First-principles data

LiB13C2 (space group Imma) | r²SCAN | formation energy -0.2 eV atom⁻¹
SnLa3NaSe3 (space group Pm-3m) | r2SCAN+rVV10 | formation energy -1.8 eV atom⁻¹